We ran RPBE on r2SCAN+rVV10 geometries on a zero-bias junction of FE Hf₀.₅Zr₀.₅O₂(001) (Pca2_1) with Ti-terminated TiN(111) on both sides (8 cation planes thick, ordered alloy, rock-salt TiN strained to fit the film, abrupt single-domain model, polarization counted from cubic fluorite, with W in place of all the outermost cations and 1 O added for each outermost cation at its top interface) (remark: not checked against measurements; sensitive to spin; such voltages were far off in lab checks, mostly with the wrong sign) and found that its built-in voltage (ΦBn,top − ΦBn,bottom)/q at D = 0 is 1.51 V.